Simulation summary

Q: What does LDA give for CsCl-type iron monosilicide?
A: The mean atomic volume is 10 A^3/atom.

Task: estimate the AM05 result for Ca2Hf3ZrIr4 (C222, #21).
Answer: N(E) within ~0.4 eV of EF 0.621 states/eV per atom

Q: What does PBEsol give for PdFeOTe (P4/nmm, #129) (-1.5% strain applied along the [110] axis)?
A: The lattice parameter a is 3.852 Å, the length of lattice vector c is 8.308 Å, the density ρ is 8.244 g/cm3, the mean nearest-neighbour (NN) spacing is 2.310 Å, the distance from iron to the closest atom in its first coordination shell is 1.927 Å and the d_max from Fe to its first coordination shell is 1.927 Å.

Task: estimate the GAM result for Mg2SiTe4 (I-42m, #121).
Answer: εs 9

Task: estimate the HSE06 result for Mg2Cd4TeSSe4 (C2/m, #12).
Answer: mean atomic volume 23 A^3/atom

Q: What does PBEsol give for Cu6TaVTe8 (P-4m2, #115)?
A: The electron band mass is 1.11 m_0.

Q: What does BEEF-vdW give for TiLi2 (P6/mmm, #191) (remark: without LO-TO splitting)?
A: The highest-frequency Γ mode without LO–TO splitting is 320 1/cm.

Q: What does HSE06+D3(BJ) give for V2Se2BrCl (Pm, #6)?
A: The theoretical band-gap energy is 1.1 eV.

Task: estimate the PBEsol+DMFT result for TiMo5 (P-1, #2).
Answer: largest screened d-shell local moment in the paramagnetic phase 0.099 μB, highest instantaneous on-site magnetic moment of the d electrons 1.752 μB and quasiparticle mass enhancement 1.104

Task: estimate the PBEsol result for Ca2InSbO6 (C2/m).
Answer: hole eff. mass (directional harmonic avg.) 1.679 m_0, Hill-averaged shear modulus GH 63.23 GPa, E_VRH 166.3 GPa, Poisson's ratio (Hill) 0.315 and longitudinal wave speed cL in a polycrystal 6.572 km s⁻¹

Q: What does HISS give for Cu2HgSnTeSe3 (Cm, #8)?
A: The electron band mass is 0.08 m_0.

Q: What does r2SCAN give for ordered Ta0.2Nb0.8N (Amm2, #38)?
A: The formation energy per atom is -1.3 eV atom⁻¹.

Q: What does PBEsol+SOC give for SrFeF6 (R-3, #148)?
A: The largest single-site spin moment (m_max) is 1.737 μB and the maximum magnitude of the site-projected orbital moment is 0.208 μB.

Task: estimate the HSE06 result for K2ZrH6 (P-62m).
Answer: electron band mass 1.45 m_0

Task: estimate the PBEsol+D3 result for In4BiSb3S12 (Pm, #6) (remark: doubtful: it includes the strain energy of another functional's geometry).
Answer: energy of mixing ΔE_mix (reference states: InSbS3 and InBiS3, both in space group Pnma) 0.694 meV per atom

Task: estimate the HSE06 result for Ag2In2S3Se (C2, #5).
Answer: theoretical band-gap energy 1.4 eV

Q: What does MN15 give for RbAgSe (P63/mmc, #194) (lattice parameters set to RbAgS values)?
A: The theoretical band-gap energy is 2.4 eV.

Q: What does HSE06 give for V4Au2CN (P-3m1)?
A: The N(E) within ~0.2 eV of EF is 0.446 states/eV per atom.

Task: estimate the r2SCAN result for Ba2CaZnC4O12 (Pm, #6).
Answer: electron band mass 1.02 m_0

Q: What does optB88-vdW give for HfV2N (P4/nmm, #129)?
A: The theoretical band-gap energy is 0.0 eV.

Task: estimate the PBEsol result for B2 MgTl (Pm-3m, #221) (remark: without LO-TO splitting).
Answer: highest-frequency Γ mode without LO–TO splitting 150 1/cm

Task: estimate the HSE12s result for Sr2CdAgIn2 (Cm, #8).
Answer: mean atomic volume 29 A^3/atom

Q: What does PBEsol give for BaSn3Te4 (Cmmm, #65)?
A: The Hill-averaged shear modulus GH is 21.64 GPa, the E_VRH is 55.39 GPa, the Poisson's ratio (Hill) is 0.280, the longitudinal wave speed cL in a polycrystal is 3.395 km s⁻¹ and the speed of sound (shear waves, polycrystal) is 1.878 km s⁻¹.

Q: What does MACE-MPA-0 (machine-learned potential) give for In3GaP2Sb2 (C2, #5) (remark: without LO-TO splitting)?
A: The highest-frequency Γ mode without LO–TO splitting is 316 1/cm.